First-principles data

| Formula | Symmetry | Method | Result |
|---|---|---|---|
| La5SnBi4 | I4/m, #87 | r2SCAN+rVV10 | states at the Fermi level 0.49 per eV per atom |
| Remeika phase Sm3Ir4Sn13 | - | r2SCAN | volume 23.0 Å³/atom |
| Nb2Ni9Al | P4/mmm, #123 | r2SCAN | states at the Fermi level 0.69 per eV per atom |
| Ir5Zn2GeB2 | P4/mbm | r2SCAN | states at the Fermi level per eV per atom of its element (Ir 5d) 0.14; states at the Fermi level per eV per atom of its element (Zn 3d) 0.004; states at the Fermi level per eV per atom of its element (Ge 4s) 0.009; states at the Fermi level per eV per atom of its element (Ge 4p) 0.066; states at the Fermi level per eV per atom of its element (B 2p) 0.054 |
| Pd2IrTe6 | C2/m, #12 | r2SCAN+rVV10 | nearest neighbours (Ir–Te) 2.64 Å; nearest neighbours (Pd–Te) 2.67 Å |
| La2ZnTi2O8 | P-4m2, #115 | r2SCAN | electron effective mass 0.94 m_e |
| C7H8N2O2 | Cc | r2SCAN+rVV10 | electrons per atom (filled shells, C 2p) 2.7; band centre from the valence band top (filled shells, C 2p) -4.98 eV; electrons per atom (filled shells, H 1s) 0.6; band centre from the valence band top (filled shells, H 1s) -5.87 eV; electrons per atom (filled shells, O 2p) 4.4; band centre from the valence band top (filled shells, O 2p) -3.77 eV |
| Au6In | R-3, #148 | r2SCAN | mean Bader basin volume (Au) 18.5 Å³; mean Bader basin volume (In) 16.5 Å³ |
| RhI3 | C2/m | r2SCAN+rVV10 | electron mass (at 12° from [101]) 0.85 m_e; electron mass (along b) 2.8 m_e; electron mass (at 12° from [10−1]) 2.8 m_e |
| YTiCo4 | F-43m, #216 | r2SCAN | log moment slope with log volume 1.45; hydrostatic bulk modulus 137 GPa |
| LiZnPSe4 | I-4 | r2SCAN+rVV10 | electron effective mass 1.00 m_e |
| RbLiTcBr6 | P-31c, #163 | r2SCAN+rVV10 | Curie Weiss temperature -19 K |
| CsEuO2 | P63/mmc, #194 | r2SCAN | computed least direct gap 0.57 eV |
| Hg4InBr | P-1, #2 | r2SCAN | states at the Fermi level per eV per atom of its element (Hg 5d) 0.002; states at the Fermi level per eV per atom of its element (In 5s) 0.023; states at the Fermi level per eV per atom of its element (In 5p) 0.23; states at the Fermi level per eV per atom of its element (Br 4p) 0.057 |
| La2Y2Ag | I4/mmm, #139 | r2SCAN | electrons outside the atoms per formula unit 0.10 |
| Rb2KPb2F7 | C2/m | r2SCAN | hole mass (at 15° from a) 1.7 m_e; hole mass (along b) 2.2 m_e; hole mass (at 15° from the normal to the ab plane) 2.9 m_e |
| Ir2CuZn3 | Cmmm, #65 | r2SCAN | states at the Fermi level 0.16 per eV per atom |
| Cs2TlInF6 | Fm-3m, #225 | r2SCAN | electron density of states mass 2.3 m_e; effective density of conduction states at 300 K 8.8e+19 per cm³; distance to the next conduction band 1.31 eV; hole mass 1.3 m_e; hole density of states mass 3.6 m_e; effective density of valence states at 300 K 1.7e+20 per cm³ |
| MgI2 | R-3m, #166 | HSE06 | computed band gap 4.21 eV |
| Nb2Cu | P4/nmm | r2SCAN | interband ε2 (3 eV) 20; interband ε2 (5 eV) 14 |
| Ba6Pt2S | R-3, #148 | r2SCAN | formation energy -0.94 eV/atom |
| NaCa2AsO | P4/mmm, #123 | HSE06 | computed least direct gap 1.67 eV; computed band gap with spin-orbit coupling 1.63 eV |
| C36H30O6 | P-1 | r2SCAN+rVV10 | volume 9.7 Å³/atom |
| K4Ti4OBr12 | C2/m | r2SCAN+U+rVV10 | electron density of states mass 11 m_e; effective density of conduction states at 300 K 8.8e+20 per cm³; distance to the next conduction band of its spin 0.46 eV; hole mass 6.7 m_e; hole density of states mass 5.9 m_e; effective density of valence states at 300 K 3.6e+20 per cm³ |